Computed values

Sr2YPaAs4 (P2/m); r2SCAN+rVV10; conduction-band density-of-states effective mass 0.57 m₀; conduction-band effective DOS at 300 K 1.1e+19 cm⁻³; energy separation between the two lowest conduction bands 0.02 eV; hole effective mass 0.49 m₀; density of states effective mass of holes 0.77 m₀; valence band effective density of states N$_v$ at 300 K 1.7e+19 cm⁻³
Sn$_3$La$_5$Se (P6$_3$/mcm); DFT-r2SCAN; net magnetic moment μ 0.11 μ_B/atom
Sr3Cr2ZrO9 (C2); r2SCAN+U; modulus of rigidity 107 GPa; elastic modulus 266 GPa; Poisson coefficient 0.25; ρ 5.51 g/cm3; K 175 GPa; Ranganathan–Ostoja-Starzewski anisotropy index 0.02
KAg(NO3)2 (C2/c); r2SCAN shifted to the HSE06 gap; lowest photon energy with direct absorption coefficient α$_{dir}$ ≥ 1 μm⁻¹ 4.14 eV; calculated onset–gap separation (E$_{onset}$ − E$_{gap}$) 0.20 eV; lowest photon energy with direct absorption coefficient α$_{dir}$ ≥ 10 μm⁻¹ 4.70 eV; direct-transition absorption coefficient α(589 nm) 0.00 per μm; ideal solar cell efficiency η (thickness L = 0.5 μm, direct absorption) 0.0 %
OsLaSi$_3$ (I4mm); DFT-r2SCAN; mean atoms-in-molecules (AIM) basin volume for La 20.2 Å3; mean atoms-in-molecules (AIM) basin volume for Os 24.2 Å3; mean atoms-in-molecules (AIM) basin volume for Si 15.8 Å3
Pd$_9$Sc$_2$Ca (P4/mmm); DFT-r2SCAN; PDOS(E$_F$) of calcium 3d orbitals per eV per atom of Ca 0.31; PDOS(E$_F$) of scandium 3d orbitals per eV per atom of Sc 0.41; PDOS(E$_F$) of palladium 4d orbitals per eV per atom of Pd 0.57
PdF2-type zinc fluoride; DFT-r2SCAN; principal component of the electric field gradient at the zinc site 3.75 ×10²¹ V/m²; asymmetry parameter of the electric field gradient at Zn 0.00; magnitude of the Zn quadrupole coupling constant 11.1 MHz; Zn NQR frequency ν$_{NQR}$ (highest line) 3.32 MHz; principal component of the electric field gradient at the fluorine site -8.38 ×10²¹ V/m²; asymmetry parameter of the electric field gradient at F 0.00
Pd$_3$Na$_4$KF$_{12}$ (Im$\bar{3}$); DFT-r2SCAN; heat of formation -2.25 eV atom⁻¹
ZnNi$_6$Nb (P4/mmm); DFT-r2SCAN; bare plasma frequency ω$_{pl}$ 2.66 eV; square root of the mean-square Fermi velocity 2.40 ×10⁵ m/s; λ × ρ$_0$ 21.7 ×10⁻¹⁶ Ω m²; lowest free-carrier plasma energy 2.19 eV; largest intraband plasma frequency 2.87 eV; product of resistivity and electron mean free path along the most favourable axis 20.2 ×10⁻¹⁶ Ω m²
Zn$_6$Au$_5$Mn (Immm); DFT-r2SCAN; heat of formation -0.21 eV atom⁻¹
NiTa$_2$Te$_5$ (Cmcm); r2SCAN+rVV10; ρλ product along the least favorable axis 759 ×10⁻¹⁶ Ω m²
Ba2Pd6AuSi (C2/m); DFT-r2SCAN; cell volume per atom 21.8 Å³ per atom
Co3S8 (R-3); DFT-r2SCAN; C11 178 GPa; C12 68.3 GPa; C13 53.4 GPa; C33 199 GPa; C44 78.5 GPa; C14 -0.4 GPa
Co$_3$Er$_2$Ge$_5$ (C2/c); DFT-r2SCAN; heat of formation -0.53 eV atom⁻¹
AuPt$_2$Ca$_2$ (Immm); DFT-r2SCAN; interband contribution to ε$_2$ at 3 eV 9.2; interband contribution to ε$_2$ at 5 eV 6.6
AcPdGa (P-6m2); DFT-r2SCAN; PDOS(E$_F$) of actinium 6d orbitals per eV per atom of Ac 0.61; PDOS(E$_F$) of actinium 5f orbitals per eV per atom of Ac 0.13; PDOS(E$_F$) of palladium 4d orbitals per eV per atom of Pd 0.21; PDOS(E$_F$) of gallium 4s orbitals per eV per atom of Ga 0.044; PDOS(E$_F$) of gallium 4p orbitals per eV per atom of Ga 0.90